Calculated properties

Task: estimate the DFT (r2SCAN) result for Dy2Pt9Ge3 [C2/c].
Answer: states at the Fermi level per eV per atom of its element (Dy 5d) 0.26, states at the Fermi level per eV per atom of its element (Pt 5d) 0.27, states at the Fermi level per eV per atom of its element (Ge 4s) 0.063 and states at the Fermi level per eV per atom of its element (Ge 4p) 0.27